{"compound": "ordered In0.25Ga0.75Se0.875S0.125", "space_group": "P3m1", "system": "neutral Ga-on-In antisite (site 1 of 2), 48-site supercell, all Δμ = 0 relative to the elemental phases", "method": "LDA", "remark": "doubtful: it includes the strain energy of another functional's geometry", "formation energy [eV]": -0.23}
{"compound": "CaAgZnSi2", "space_group": "I-4m2", "system": "neutral Si-on-Zn antisite, 25-atom cell, from the pure elements", "method": "PET-OMat-S (machine-learned potential)", "formation energy [eV]": 0.95}
{"compound": "ordered Ba0.5Ca0.5TaO3", "space_group": "P4/mmm", "system": "neutral O vacancy (6-fold site), 30-site supercell, all Δμ = 0 relative to the elemental phases", "method": "HSE06", "remark": "doubtful: it includes the strain energy of another functional's geometry", "formation energy [eV]": 6.38}
{"compound": "HfSn4S9Se", "system": "neutral S vacancy (site 2 of 9) in a sheet, 30-site supercell, all Δμ = 0 relative to the elemental phases", "method": "optB88-vdW", "remark": "doubtful: it includes the strain energy of another functional's geometry", "formation energy [eV]": 1.56}
{"compound": "In3Al3As4Sb2", "space_group": "Cm", "system": "neutral O at an interstitial site, 36-site supercell, all Δμ = 0 relative to the elemental phases", "method": "PBEsol", "formation energy [eV]": -1.93}
{"compound": "Mg9In2Al intermetallic", "space_group": "P4/mmm", "system": "neutral Al self-interstitial, 48-site supercell, all Δμ = 0 relative to the elemental phases", "method": "LDA", "remark": "doubtful: it includes the strain energy of another functional's geometry", "formation energy [eV]": 1.32}
{"compound": "Fe3PtNi8 intermetallic", "space_group": "P2/m", "system": "neutral Ni vacancy (site 5 of 5), 24-site supercell, all Δμ = 0 relative to the elemental phases", "method": "PBEsol", "formation energy [eV]": 1.79}
{"compound": "Ca3Cu8Ga3 intermetallic", "space_group": "P-1", "system": "neutral Cu vacancy (next to 3 Ca, 3 Cu and 4 Ga), 28-site supercell, all Δμ = 0 relative to the elemental phases", "method": "r²SCAN", "formation energy [eV]": 0.76}
{"compound": "ordered InAs0.5Sb0.5", "space_group": "P1", "system": "neutral As vacancy (site 2 of 2), 32-site supercell, all Δμ = 0 relative to the elemental phases", "method": "r²SCAN", "formation energy [eV]": 2.58}
{"compound": "ZrFe4P2 (zirconium iron phosphide)", "space_group": "P42/mnm", "system": "neutral Fe-on-Zr antisite, 28-site supercell, all Δμ = 0 relative to the elemental phases", "method": "r²SCAN", "formation energy [eV]": 3.84}
{"compound": "Sc4InS2 (scandium indium sulfide)", "space_group": "Cmcm", "system": "neutral S vacancy, 28-site supercell, all Δμ = 0 relative to the elemental phases", "method": "HSE06", "remark": "doubtful: it includes the strain energy of another functional's geometry", "formation energy [eV]": 4.66}
{"compound": "NbCoP (niobium cobalt phosphide)", "space_group": "P31m", "system": "neutral P vacancy (9-fold site), 27-site supercell, all Δμ = 0 relative to the elemental phases", "method": "PBEsol", "formation energy [eV]": 2.77}
{"compound": "CuGePSe", "space_group": "R3m", "system": "neutral Se-on-Cu antisite, 28-site supercell, all Δμ = 0 relative to the elemental phases", "method": "optB88-vdW", "remark": "doubtful: it includes the strain energy of another functional's geometry", "formation energy [eV]": 2.41}
{"compound": "MgCdZn5O7", "space_group": "R3m", "system": "neutral Cd-on-Zn antisite (site 1 of 5), 42-atom cell, from the pure elements", "method": "r²SCAN", "formation energy [eV]": 1.08}
{"compound": "ScHf2Pt2 intermetallic", "space_group": "P4/mbm", "system": "neutral Hf-on-Sc antisite, 30-site supercell, all Δμ = 0 relative to the elemental phases", "method": "HSE06", "remark": "doubtful: it includes the strain energy of another functional's geometry", "formation energy [eV]": 0.30}
{"compound": "Nb4AlB", "space_group": "P4/mcc", "system": "neutral Nb vacancy, 24-atom cell, from the pure elements", "method": "HSE06", "remark": "doubtful: it includes the strain energy of another functional's geometry", "formation energy [eV]": 4.58}